First-principles data

- splitting of the germanium model compound Ge(GeH<sub>3</sub>)<sub>2</sub>(OH)-GeH<sub>3</sub> at the Ge-Ge bond by the NH<sub>2</sub>O⁻ anion in water, associative attack at 1 molar etchant, with 3 more water molecules included explicitly: r²SCAN-D4/SMD//B3LYP-D4 (remark: this method missed its lab check) complexation free energy at 25 °C (reactant complex minus separated reactants) -2.2 kJ mol⁻¹, Gibbs free energy of the first transition state (Ge-O bond formation and H transfer) relative to the separated reactants at 25 °C 20.9 kJ mol⁻¹, G<sub>rel</sub> of the 1st intermediate (adduct, T = 25 °C, referenced to separated reactants) 13.1 kJ mol⁻¹, relative free energy of the bond-cleaved second intermediate bearing a new group on its center (25 °C, sum of isolated reactants set to zero) 53.2 kJ mol⁻¹, ΔG(TS3, H transfer) vs. separated reactants at 25 °C 65.5 kJ mol⁻¹, ΔG<sub>PC</sub> relative to isolated reactants (T = 25 °C) 9.6 kJ mol⁻¹
- aqueous oxidation of the Si-H bond of Si(OSiH3)(SiH3)2-H (a cluster model of silicon's native oxide) by H2O2 with F⁻, 3 additional explicit water molecules, 1 M preassociated etchant, stepwise oxidation: LC-ωPBE-D3(BJ)/SMD//B3LYP-D4 (remark: this method missed its lab check) complexation free energy at 25 °C (reactant complex minus separated reactants) 27.9 kJ mol⁻¹, free energy of activation from the separated reactants to the first transition state at 25 °C (Si–O bond formation with 2 hydrogen transfers) 55.7 kJ mol⁻¹, ΔG(INT) vs. separated reactants (adduct, 25 °C) 43.9 kJ mol⁻¹, Gibbs energy at 25 °C of the second activated complex (formation of H–O, scission of Si–H and O–O, transfer of hydrogen) taking the separated reactants as zero 120.0 kJ mol⁻¹, ΔG<sub>PC</sub> relative to isolated reactants (T = 25 °C) -417.1 kJ mol⁻¹
- aqueous Si-O scission with HF<sub>2</sub>⁻ as the etching species (Si(OH)<sub>2</sub>F-OSi(OH)<sub>3</sub> cluster for SiO<sub>2</sub>), no further explicit waters, etchant at 1 mol/L, associative path: LC-ωPBE-D3(BJ)/SMD//B3LYP-D4 (remark: this method missed its lab check; with so few waters the separated reactants lie too high, so the etchant seems too reactive) complexation free energy at 25 °C (reactant complex minus separated reactants) -8.7 kJ mol⁻¹, ΔG‡(TS1) vs. separated reactants (Si–F formation, 25 °C) 12.8 kJ mol⁻¹, ΔG(INT) vs. separated reactants (adduct, 25 °C) -5.7 kJ mol⁻¹, Gibbs energy of the Si–O cleavage/H-transfer transition state TS2 at 25 °C relative to the reactants at infinite separation 31.3 kJ mol⁻¹, ΔG<sub>PC</sub> relative to isolated reactants (T = 25 °C) -23.1 kJ mol⁻¹
- Si–Si bond rupture in aqueous medium with HF<sub>2</sub>⁻ as the etching species (silicon represented by the cluster SiH<sub>2</sub>(SiH<sub>3</sub>)–SiH<sub>3</sub>), with 1 more explicit water and 1 M etchant, adduct-forming associative path: ωB97M-V/C-PCM//B3LYP-D4 (remark: this method missed its lab check; with so few waters the separated reactants lie too high, so the etchant seems too reactive) complexation free energy at 25 °C (reactant complex minus separated reactants) 37.9 kJ mol⁻¹, ΔG‡(TS1) vs. separated reactants (Si–F formation, 25 °C) 64.2 kJ mol⁻¹, ΔG(INT) vs. separated reactants (adduct, 25 °C) 59.8 kJ mol⁻¹, G(TS2) − G(separated reactants) for Si–Si breaking with 2 H transfers at 25 °C 105.7 kJ mol⁻¹, ΔG<sub>PC</sub> relative to isolated reactants (T = 25 °C) -65.9 kJ mol⁻¹
- the aqueous cleavage of the Hf-O bond of Hf(OH)F2-OHf(OH)3 (a cluster model of HfO2) by water, 3 further explicit waters, in pure water, hydrolysis: LC-ωPBE-D3(BJ)/SMD//B3LYP-D4 (remark: this method missed its lab check; includes the metal's uptake of water; the metal may hold too few waters; forms with a further bridge, which can be much lower, were left out) complexation free energy at 25 °C (reactant complex minus separated reactants) -130.1 kJ mol⁻¹, ΔG<sub>TS</sub> relative to the free reactants for Hf–O bond scission at 25 °C -68.0 kJ mol⁻¹, ΔG<sub>PC</sub> relative to isolated reactants (T = 25 °C) -87.9 kJ mol⁻¹
- aqueous cleavage of the Ge-Si bond of Ge(OH)-Si at a corner of a ten-atom cage cut from silicon and capped with H, as on a (111) face, with Si elsewhere (a cluster model of SiGe) by OH⁻, associative attack at 1 molar etchant, with 3 more water molecules included explicitly: ωB97M-V/C-PCM//B3LYP-D4 (remark: this method missed its lab check) complexation free energy at 25 °C (reactant complex minus separated reactants) 5.2 kJ mol⁻¹, ΔG‡(TS1) vs. separated reactants (Ge–O formation, 25 °C) 60.1 kJ mol⁻¹, G<sub>rel</sub> of the 1st intermediate (adduct, T = 25 °C, referenced to separated reactants) 52.9 kJ mol⁻¹, relative free energy of the bond-cleaved second intermediate bearing a new group on its center (25 °C, sum of isolated reactants set to zero) 60.8 kJ mol⁻¹, ΔG(TS3, H transfer) vs. separated reactants at 25 °C 92.2 kJ mol⁻¹, ΔG<sub>PC</sub> relative to isolated reactants (T = 25 °C) 11.0 kJ mol⁻¹
- the aqueous cleavage of the Si-Ge bond of SiH2(GeH3)-GeH3 (a cluster model of SiGe) by F⁻, 1 further explicit water, etchant at 1 mol/L, associative path: DLPNO-CCSD(T)/CBS//B3LYP-D4 plus ωB97M-V/SMD solvation (remark: this method missed its lab check; with so few waters the separated reactants lie too high, so the etchant seems too reactive) complexation free energy at 25 °C (reactant complex minus separated reactants) 29.7 kJ mol⁻¹, ΔG‡(TS1) vs. separated reactants (Si–F formation, 25 °C) 33.2 kJ mol⁻¹, G<sub>rel</sub> of the 1st intermediate (adduct, T = 25 °C, referenced to separated reactants) 4.1 kJ mol⁻¹, relative free energy of the bond-cleaved second intermediate bearing a new group on its center (25 °C, sum of isolated reactants set to zero) 22.8 kJ mol⁻¹, free energy of the third intermediate, with the bond cleaved and a new group attached to the centre, with respect to the isolated reactants at 25 °C 29.5 kJ mol⁻¹, Gibbs free energy of the fourth transition state (H transfer) relative to the separated reactants at 25 °C 47.8 kJ mol⁻¹
- aqueous oxidation of the Si-H bond of Si-H on the dimer of a nine-atom cage cut from Si(100) and capped with H (a cluster model of silicon) by ClO⁻, 3 extra explicit H2O, [etchant] = 1 M, multistep oxidation pathway: r²SCAN-D4/SMD//B3LYP-D4 (remark: this method missed its lab check) complexation free energy at 25 °C (reactant complex minus separated reactants) 29.0 kJ mol⁻¹, ΔG‡(TS1) vs. separated reactants (Si–O formation, 25 °C) 45.6 kJ mol⁻¹, ΔG(INT) vs. separated reactants (adduct, 25 °C) 36.5 kJ mol⁻¹, Gibbs energy of TS II relative to the separated reactants, H–O bond formation, Si–H bond cleavage and O–Cl bond cleavage, 25 °C 41.2 kJ mol⁻¹, ΔG<sub>PC</sub> relative to isolated reactants (T = 25 °C) -360.2 kJ mol⁻¹
- aqueous cleavage of the Si-O bond of Si(OH)<sub>2</sub>-O in the ring Si(OH)<sub>2</sub>O(SiH<sub>2</sub>O)<sub>3</sub> (a cluster model of SiO<sub>2</sub>) by H<sub>2</sub>F<sub>3</sub>⁻, associative attack at 1 molar etchant, with 3 more water molecules included explicitly: ωB97M-V/SMD//B3LYP-D4 (remark: this method missed its lab check) complexation free energy at 25 °C (reactant complex minus separated reactants) 17.3 kJ mol⁻¹, Gibbs free energy of the first transition state (Si-F bond formation and H transfer) relative to the separated reactants at 25 °C 36.9 kJ mol⁻¹, ΔG(INT) vs. separated reactants (adduct, 25 °C) 33.4 kJ mol⁻¹, Gibbs energy of the Si–O cleavage/H-transfer transition state TS2 at 25 °C relative to the reactants at infinite separation 38.6 kJ mol⁻¹, ΔG<sub>PC</sub> relative to isolated reactants (T = 25 °C) 4.9 kJ mol⁻¹
- NH<sub>3</sub>-assisted hydrolysis of the Si–Ge bond in the SiGe cluster model Si(GeH<sub>3</sub>)<sub>3</sub>-GeH<sub>3</sub> in aqueous solution, associative attack at 1 molar etchant, with 3 more water molecules included explicitly: ωB97M-V/C-PCM//B3LYP-D4 (remark: this method missed its lab check) complexation free energy at 25 °C (reactant complex minus separated reactants) 46.8 kJ mol⁻¹, Gibbs free energy of the first transition state (Si-O bond formation and H transfer) relative to the separated reactants at 25 °C 85.1 kJ mol⁻¹, G<sub>rel</sub> of the 1st intermediate (adduct, T = 25 °C, referenced to separated reactants) 66.3 kJ mol⁻¹, free energy of the second transition state (Si–Ge bond breaking) relative to the isolated reactants at 25 °C 89.9 kJ mol⁻¹, relative free energy of the bond-cleaved second intermediate bearing a new group on its center (25 °C, sum of isolated reactants set to zero) 67.4 kJ mol⁻¹, ΔG(TS3, H transfer) vs. separated reactants at 25 °C 78.2 kJ mol⁻¹
- Si–O scission in Si(OH)<sub>3</sub>-OH by HF<sub>2</sub>⁻(aq), associative attack at 1 molar etchant, with 2 more water molecules included explicitly: ωB97M-V/C-PCM//B3LYP-D4 (remark: this method missed its lab check) complexation free energy at 25 °C (reactant complex minus separated reactants) 1.2 kJ mol⁻¹, ΔG‡(TS1) vs. separated reactants (Si–F formation, 25 °C) 41.0 kJ mol⁻¹, ΔG(INT) vs. separated reactants (adduct, 25 °C) 21.0 kJ mol⁻¹, Gibbs energy of the Si–O cleavage/H-transfer transition state TS2 at 25 °C relative to the reactants at infinite separation 43.2 kJ mol⁻¹, ΔG<sub>PC</sub> relative to isolated reactants (T = 25 °C) -8.0 kJ mol⁻¹
- aqueous cleavage of the Si-Si bond of SiH-Si at a corner of a ten-atom cage cut from silicon and capped with H, as on a (111) face (a cluster model of silicon) by F⁻ with NH4⁺, direct mechanism with no adduct intermediate, 3 additional explicit waters, preformed etchant complex at 1 mol/L: LC-ωPBE-D3(BJ)/SMD//B3LYP-D4 (remark: this method missed its lab check) complexation free energy at 25 °C (reactant complex minus separated reactants) 24.1 kJ mol⁻¹, ΔG(separated reactants → intermediate) at 25 °C, with the bond cleaved and a new substituent on the central atom 117.6 kJ mol⁻¹, G<sub>rel</sub> of the second TS (H transfer and Si–O bond formation, 25 °C, zero at the isolated reactants) 130.2 kJ mol⁻¹, ΔG<sub>PC</sub> relative to isolated reactants (T = 25 °C) 20.9 kJ mol⁻¹